According to DFT (r2SCAN), La3YO5Te in P3m1, trigonal has a ΔH_f of -3.43 eV atom⁻¹.